DFT results

Within WC, dicopper selenide (Cu₂Se) in P3̄m1 is found to have a computed E_gap of 0.00 eV. In the lab, Cu2Se (phase not stated) shows a band gap of 1.4 eV.